Computed values

| crystal | symmetry | system | method | remark | result |
|---|---|---|---|---|---|
| fluorinated α-Al2O3(0001), with 15.3 F per nm² | - | ligand transfer F* + SiCl2(CH3)2 → Cl* + SiFCl(CH3)2, which hands Cl to a top Al atom (originally bonded to 3 O and 3 F), 1.37 nm² cell | RPBE//r²SCAN+rVV10 | not checked against measurements; a surface atom is also pulled from its site; the product has a lower form | net reaction energy including product desorption, relative to the separated reactants 1.97 eV; reaction energy of the product desorption step -0.13 eV |
| Si2N2O | Cmc21 | Cu on Si's site, charge +1, spin 2, about C1 symmetry, nucleus: Cu with 1 O at 1.78 Å and 3 N at 1.85 to 1.97 Å, part of the defect and with the most spin | DD-PBE0 on HSE06 geometries | transition-metal guests' couplings missed their lab check; much of the isotropic part may be the PAW potential's error; the orbital term is left out, and may be large | isotropic hyperfine coupling constant a_iso for ⁶³Cu -131 MHz |